CdCa2As2 in No. 36, electron transport | HSE06 + SOC | S at carrier concentration 1e+18 cm⁻³ and T = 600 K: -422 μV/K | S at carrier concentration 1e+19 cm⁻³ and T = 600 K: -251 μV/K | S at carrier concentration 1e+20 cm⁻³ and T = 600 K: -145 μV/K | S at carrier concentration 1e+21 cm⁻³ and T = 600 K: -67 μV/K
alpha-hafnium nitride bromide, electron transport | HSE06 + SOC | S at carrier concentration 1e+18 cm⁻³ and T = 600 K: -554 μV/K | S at carrier concentration 1e+19 cm⁻³ and T = 600 K: -356 μV/K | S at carrier concentration 1e+20 cm⁻³ and T = 600 K: -160 μV/K | S at carrier concentration 1e+21 cm⁻³ and T = 600 K: -24 μV/K
Mg3CaSi4O12 in No. 5, hole-type charge carriers | HSE06 + SOC | S at carrier concentration 1e+18 cm⁻³ and T = 600 K: 810 μV/K | S at carrier concentration 1e+19 cm⁻³ and T = 600 K: 611 μV/K | S at carrier concentration 1e+20 cm⁻³ and T = 600 K: 413 μV/K | S at carrier concentration 1e+21 cm⁻³ and T = 600 K: 215 μV/K
Ca3TeS2 in No. 164, hole-type charge carriers | r²SCAN + SOC | S at carrier concentration 1e+18 cm⁻³ and T = 600 K: 534 μV/K | S at carrier concentration 1e+19 cm⁻³ and T = 600 K: 337 μV/K | S at carrier concentration 1e+20 cm⁻³ and T = 600 K: 150 μV/K | S at carrier concentration 1e+21 cm⁻³ and T = 600 K: 46 μV/K